* tetragonal ditungsten nitride in I4_1/amd, tetragonal, freestanding 0.21 nm thick membrane with (100) surface orientation, made, 1 atomic layer, 300 K, current along [001]: r²SCAN (remark: not checked against measurements; magnetic here, unlike the bulk, perhaps spuriously) ballistic conductance per unit width at E − E_F = -0.2 eV 1.87 G₀/nm, ballistic conductance per unit width at E − E_F = -0.1 eV 2.15 G₀/nm, ballistic conductance per unit width at E − E_F = +0.1 eV 3.25 G₀/nm, ballistic conductance per unit width at E − E_F = +0.2 eV 2.74 G₀/nm
* cubic zirconium monocarbide in Fm-3m, cubic, Si_Zr, rich limits set by the pure elements or spontaneous vacancies, ignoring other compounds: PBEsol on r2SCAN geometries (remark: not checked against measurements) Si impurity formation energy in the Zr-rich limit, referenced to bulk Si 4.55 eV, Si impurity formation energy in the C-rich limit, referenced to bulk Si 3.59 eV
* rutile (titania), Pd_Ti, charge -2, spin 1, about D2h symmetry, nucleus: Ti with 6 O at 1.86 to 2.01 Å, 2.93 Å from the atom with the most spin, mean of 2 alike: HSE06 spin density integrated over the atom's Voronoi cell -0.003 electrons, d contribution to the site's PAW-sphere spin magnetisation -0.003 electrons
* AlN:Mg,Hf (16.7 and 16.7 cat%, respectively), layered hexagonal structure with the layers fixed flat, clamped to the wurtzite phase's (0001) plane at -3% biaxial strain, one quasi-random Al32Mg8Hf8N48 cell: HSE06 on r2SCAN+rVV10 geometries (remark: this method missed its lab check) calculated electronic band gap (counting any defect levels) 2.26 eV
* cubic platinum dialuminide in Fm-3m, cubic, V_Pt–S complex, S next to 8 Al, including the vacancy's formation, S taken from S2 gas, removed Pt referred to the pure element: r²SCAN (remark: not checked against measurements) dissolution energy neglecting zero-point vibrations 0.65 eV, ZPE-corrected solution energy 0.65 eV
* atomic Ni incorporated interstitially in silicon-rich a-SiN:H ([H] = 13 at.%), Fermi level at mid-gap: PBEsol on r2SCAN geometries (remark: not checked against measurements; the glass is a bond-switching model) thermodynamically stable charge state 0.00 e
* polar orthorhombic (Pca21) Hf0.5Zr0.5O2 with Mg on 6.25% of the cation sites and Ta on 12.5% of the cation sites, stress-free, one quasi-random Hf13Zr13Ta4Mg2O64 cell: r2SCAN+rVV10 unit-cell volume per cation site 33.06 Å3, mean displacement of the anions along the polar axis from the cubic fluorite positions 0.276 Å
* amorphous In-Ga-Zn-O (In:Ga:Zn = 2:1:3), In atom (with a share of the trapped electrons; neighbours O at 2.12, 2.14, 2.14 and 2.25 Å; nearest metal In at 3.18 Å; 2.01 Å from the defect) at an O vacancy (charge 0; the missing O was bonded to 3 In; nearest metals In at 1.9 Å, In at 2.0 Å, In at 2.6 Å, Ga at 2.7 Å and Ga at 3.2 Å): HSE06 ΔSCF on r2SCAN geometries (remark: not checked against measurements; a learned potential made the glass) ΔE_B(In 3d) with respect to the pristine-film In average -0.64 eV
* O interstitial close to the Ge(001)/Al2O3 interface, 1.5 Å into the Ge from interface 2, the lower (001) face of Ge against Al2O3, bonded to 2 Ge at charge 0, bonded to 1 Al + 2 Ge at charge -2: HSE06 (remark: one site in one model) M_tot (spin) for charge state -1 1 μB, shortest interatomic distance from the O atom to a bonded neighbour, Ge, charge state -1 1.822 Å, intrinsic atomic orbital charge, O atom, q = -1 -0.81 e, largest atomic Hirshfeld spin population, on Ge, charge state -1 0.36 μB
* Nb_Al defect 2.1 Å beneath the Al/Co-terminated (110) surface of CoAl: rev-vdW-DF2 (remark: this method missed its lab check on pure metals) ΔE_sub (Nb from Nb(s), Al to Al(s)) 0.46 eV, segregation energy E_seg with respect to the same type of site at a depth of 4.1 Å (negative if this site is favoured) -0.43 eV
* reaction MoH2(EtCp)2* → MoH2(cyclo[C(CH2CH2)CHCHCHCH])(EtCp)* + H* on Mo(110) precovered with 1.7 (EtCp) per nm², 1.75 nm² cell: rev-vdW-DF2 (remark: this method missed its lab check on clean surfaces' barriers; an adsorbate's ring lies on the surface, and has nearly left its metal) transition-state energy relative to the adsorbed reactant 1.19 eV
* formation of [Pb(C2H7NO)2(H2O)]²⁺ from [Pb(C2H7NO)(H2O)4]²⁺ and C2H7NO with release of 3 H2O in aqueous solution, ligand, in any protonation state: ethanolamine: DLPNO-CCSD(T)/CBS//B3LYP-D4 plus ωB97M-V/SMD solvation with no outer waters (remark: the same calculation in ωB97M-V/SMD missed its lab check; the method's mean absolute error on like measurements is 9.5 log units) log10 of the stability constant at 25 °C 6.5
* Si dangling bond (backed by three Si) with added O near the interface of SiO2 on Si0.75Ge0.25(001) strained to Si, 0.8 Å into the Si0.75Ge0.25 from interface 2: HISS (remark: one site in one model; the site was built around H, so may be tight; a lower structure may be missing; the passivant also bonds to other atoms; not checked against measurements) ΔE(passivation) with O2 molecules as the source or sink of atoms, for ε_F at midgap in Si0.75Ge0.25 (negative values exothermic) -3.16 eV, passivation reaction energy (negative if exothermic) from H2O, releasing H2 (Fermi level at mid-gap of Si0.75Ge0.25) -0.40 eV
* unsupported ultrathin film of rutile-phase TiO2 (P42/mnm) consisting of 6 cation planes parallel to (110), 2×1 cell, bare, doped with 2 Nd for Ti and 1 O vacancy per 38 Å² cell, dopants in the second cation layer: one-shot HSE06 on r2SCAN+rVV10 orbitals and geometries (remark: not checked against measurements; the k-mesh can miss a band edge; 4f levels left out) E_vac − E_VBM at the surface closest to the dopants 8.49 eV, ionization energy (IE) on the side opposite the dopants 8.32 eV
* wurtzite GaN with 25% Be and 25% Sn on the cation sublattice, stress-free, one quasi-random Ga24Be12Sn12N48 cell, uniform polarization reversal through the layered hexagonal structure: LDA (remark: the same calculation in r2SCAN+rVV10 missed its lab check; real films switch at far lower fields) intrinsic coercive field for forward switching, from the steepest slope of the energy path 31.7 MV/cm, intrinsic coercive field from the maximum slope of the switching path, backward 30.7 MV/cm
* NiSi(010) (clean surface, Pnma indexing, b = shortest axis), surface Ni atom (bonded to 5 Si, and to Mg of the adsorbate; 0.1 Å below the adsorbate-free surface's top heavy atom) beside adsorbed MgCp2 (with a ligand detached from its metal), coverage 0.89 per nm²: RPBE ΔSCF on r2SCAN+rVV10 geometries (remark: its lab check passed, but had no case like this; the thin slab distorts; the surface is metastable, as it has a lower form; partly dissociated, with a bond stretched by over 18%; at best metastable, as a reacted form is lower) Ni 2p3/2 binding energy shift relative to the substrate peak -0.55 eV
* P_Si–H complex near the Si(001)/SiO2 interface, 2.7 Å into the Si from interface 1: HISS (remark: one site in one model; includes a wider rearrangement of the stack; not checked against measurements) passivation energy relative to H2 molecules (negative if exothermic) with the Fermi level at Si midgap -0.87 eV
* amorphous phase of InGaZnO4 (270 K/ps quench), O atom (neighbours Ga at 2.01 Å (which has 5 O), In at 2.11 Å (5 O), In at 2.17 Å (6 O); 2.05 Å from the defect) at an O vacancy (charge +2; the missing O was bonded to 3 In and 1 Ga; nearest metals In at 2.0 Å, In at 2.2 Å, Ga at 2.8 Å, In at 2.8 Å and In at 3.5 Å), 1 eV broadening, energy scale calibrated to ZnO's measured peak: r2SCAN with a full core hole (remark: not checked against measurements; a learned potential made the glass; the structure isn't a minimum in HSE06; includes a lasting rearrangement of the glass) maximum cross-section σ_max of the 1st of 2 O K-edge absorption peaks 0.96 Mb, oxygen K-edge photoabsorption cross section at peak 2 of 2 0.61 Mb
* acid hydrolysis of the Si-O bond of Si(CH2OH)(OH)2-OSiH3 by H3O⁺ in water (cluster model of a low-k film or silane monolayer), 3 further explicit waters, etchant at 1 mol/L, associative path: ωB97M-V/C-PCM//B3LYP-D4 (remark: this method missed its lab check; the change with temperature is unreliable; probably too high, as the hydronium must stay beside the bond) base-10 logarithm of the per-bond Eyring rate in s⁻¹ at 80 °C and an etchant concentration of 1 mol L⁻¹ 0.1, base-10 logarithm of the per-bond Eyring rate in s⁻¹ at 160 °C and an etchant concentration of 1 mol L⁻¹ 0.5
* aqueous reaction Si(OH)F2-NHSiH3 + H2F3⁻ (Si–N scission, SiN_x cluster model), 3 further explicit waters, etchant at 1 mol/L, associative path: ωB97M-V/SMD//B3LYP-D4 (remark: this method missed its lab check; no saddle was found, so a constrained structure stands in for it) relative Gibbs energy of TS3 (Si-N scission, 25 °C, separated reactants = 0) -6.5 kJ mol⁻¹
* amorphous In-Zn oxide (In:Zn = 1:2), O atom (of a hydroxyl; neighbours Zn at 1.88 Å (which has 4 O), In at 2.13 Å (5 O); H at 1.016 Å; 1.02 Å from the defect) at interstitial H (charge +1; as a hydroxyl; nearest metals Zn at 2.3 Å, In at 2.7 Å, Zn at 2.8 Å, In at 2.9 Å and Zn at 3.0 Å): HSE06 ΔSCF on r2SCAN geometries (remark: a learned potential made the glass; includes a lasting rearrangement of the glass; without the cell's charged background, about 0.2 eV higher per unit of positive charge) ΔE_B(O 1s) with respect to the pristine-film O average 0.97 eV
* a-InZnO (In:Zn = 5:1), O atom (neighbours In at 2.04 Å (which has 5 O), In at 2.12 Å (5 O), In at 2.27 Å (6 O), Zn at 2.35 Å (5 O); 2.58 Å from the defect) at an O vacancy (charge +2; the missing O was bonded to 3 In and 1 Zn; nearest metals Zn at 2.1 Å, In at 2.4 Å, In at 2.5 Å, In at 2.6 Å and In at 3.1 Å), 1 eV broadening, energy scale calibrated to ZnO's measured peak: LAK with a full core hole on r2SCAN geometries (remark: not checked against measurements; a learned potential made the glass) maximum cross-section σ_max of the 1st of 3 O K-edge absorption peaks 1.07 Mb, oxygen K-edge photoabsorption cross section at peak 2 of 3 0.64 Mb, O K-edge XAS peak height (absolute cross section, 3rd of 3 peaks) 0.60 Mb
* amorphous In-Ga-Zn-O (In:Ga:Zn = 10:1:1), In atom (bonded to 5 O; 3.47 Å from the defect) at an O vacancy (charge +2; the missing O was bonded to 2 In and 1 Zn; nearest metals Zn at 1.7 Å, In at 2.5 Å, In at 2.6 Å, In at 3.4 Å and In at 3.5 Å): r²SCAN (remark: such values missed their lab check, which had only other elements; a learned potential made the glass; the sign means little, as η is near 1) ¹¹⁵In quadrupole coupling C_Q (eQV_zz/h) 103 MHz, asymmetry parameter of the nuclear quadrupole interaction 0.92
* monoclinic hafnium dioxide in P2_1/c, monoclinic, Sr_Hf-S_O associate, charge -1, spin 1/2, on the O site with 3 Hf at a mean 2.08 Å, about C1 symmetry, nucleus: Sr with 6 O at 2.27 to 2.47 Å and 1 S at 2.92 Å, part of the defect, 2.92 Å from the atom with the most spin: HSE06 (remark: this charge is never the stable one) f-projected spin magnetization within the atom's PAW sphere 0.002 electrons